DFT results

La4H8BrCl3 in Pm by BEEF-vdW -> calculated bandgap energy 2.3 eV
Au₃InSb₂(100) in I4/mmm, 5.9 Å film by BEEF-vdW -> calculated bandgap energy 0.0 eV
InAl3As4 in Pmm2 by DD-RSH-CAM -> calculated bandgap energy 2.0 eV
Ti₂Nb₂CN₃(110) in P4/mmm, 4.3 Å film by SOGGA -> calculated bandgap energy 0.0 eV